Computed values

Formula, System, Method, Remark, Centre of the Sc d level in the conduction band measured from the top of the valence band [eV], Sc d-band minimum in the conduction band (relative to EV) [eV], E_top − E_VBM for the Sc d level in the conduction band [eV], Degree of filling of the Sc d-derived band lying in the conduction band [%], Sc contribution to the Sc d-derived level in the conduction band [%]
heavily doped GaSb (F-43m) with 3.12% substitution of Ga by Sc ([Sc] = 5.5×10²⁰ cm⁻³), "neutral dopants in a periodic supercell, lattice constants fixed at the undoped r2SCAN+rVV10 values, without SOC", LAK on r2SCAN geometries, not checked against measurements, 1.53, 1.09, 2.30, 0.0, 44
heavily doped GaP (F-43m) with 3.12% substitution of Ga by Sc ([Sc] = 7.7×10²⁰ cm⁻³), "periodic dopants in charge state q = 0, undoped lattice parameters from r2SCAN, w/o SOC", LAK on r2SCAN geometries, not checked against measurements, 2.58, 2.16, 3.57, 0.0, 49